First-principles data

At the r²SCAN level, NaKAuP (space group Ama2, orthorhombic) (remark: doubtful) shows a relative permittivity εr (electronic contribution, averaged over directions) of 7.418 and a directionally averaged long-wavelength refractive index of 2.724.
At the PBEsol+D3(BJ) level, Li5PTe (space group P4/mmm, tetragonal) shows a relative permittivity εr (electronic contribution, averaged over directions) of 6.746, a directionally averaged long-wavelength refractive index of 2.597 and an extraordinary minus ordinary refractive index of 0.043.